CoZrSc in Cm, monoclinic; DFT (r2SCAN); formation energy: -0.16 eV atom⁻¹
C7H7KO6S in P-1, triclinic; r²SCAN+rVV10; bulk modulus: 19 GPa
ZnC in P63/mmc, hexagonal; r²SCAN+rVV10; absorption cross section per particle volume (C_abs/V) for a small sphere immersed in water, 400 to 700 nm: 16 μm²/μm³; absorption cross section per particle volume (C_abs/V) for a small sphere immersed in water, 700 to 1350 nm: 3.7 μm²/μm³
CsZn2UCl8 in R-3; r²SCAN+U; local magnetic moment on U: 2.73 μB